According to DFT (PBE), a freestanding sheet of titanium sulfide (TiS2) (remark: doubtful: the gap is so narrow that the bands may be crossed or inverted) has a computed lowest direct band-gap energy E_dir of 0.425 eV.

According to DFT (PBE), tetragonal ZrOS in P4/nmm (+1.5% biaxial strain in the (001) plane, other dimensions held) has a lowest optical phonon frequency at Γ (imaginary shown as negative) of 152.9 1/cm.

According to DFT (PBEsol), intermetallic MnFe2Pt4Ni5 in P4mm, No. 99 has a total magnetic moment per atom of 1.2 μB/atom.

At the PET-MAD-S 1.6 (machine-learned potential) level, delta-Al3Pd2 in P-3m1, No. 164 shows a V/N of 16 Å³/atom.

According to HSE06@PBE, indium gallium aluminum nitride (InGa3Al2N6) in Cm, No. 8 (+2% [010] uniaxial strain, lateral dimensions fixed) has a computed lowest direct band-gap energy E_dir of 2.962 eV.

According to HSE06@PBE, GeSiN2O in P2_1, No. 4 ((001) plane strained biaxially by -1.2%) has a computed VBM–CBM gap of 5.5 eV.

According to Stillinger-Weber (force field), Hg3SSeTe in Imm2, No. 44 has a lowest optical phonon frequency at Γ (imaginary shown as negative) of 49.50 1/cm.

According to DFT (PBE), zinc blende SnC in F-43m, No. 216 has a V/N of 16 Å³/atom.

At the DFT (PBE) level, intermetallic PtCuAl in F-43m, No. 216 shows a D(E) averaged from about 0.2 eV below to about 0.2 eV above E_F of 0.366 states/eV per atom, a Fermi-surface average of v_F of 8.453 10⁵ m/s, a Hill shear modulus of 6.65 GPa, an E_VRH of 19.61 GPa, an elastic tensor component C11 of 136.5 GPa and an elastic tensor component C12 of 123.2 GPa.

According to DFT (PBEsol), tungsten carbide (W4C3) in R-3m, No. 166 (with the lattice vectors of Nb4C3) has a D(E) averaged from about 0.2 eV below to about 0.2 eV above E_F of 0.630 states/eV per atom.

According to rev-vdW-DF2, ordered WSe0.5Te1.5 in P2_1/m, No. 11 has a D(E) averaged from about 0.4 eV below to about 0.4 eV above E_F of 0.275 states/eV per atom.

According to DFT (PBE), intermetallic Mn3PtNi8 in P4/mmm, No. 123 has a total magnetic moment per atom of 1.2 μB/atom.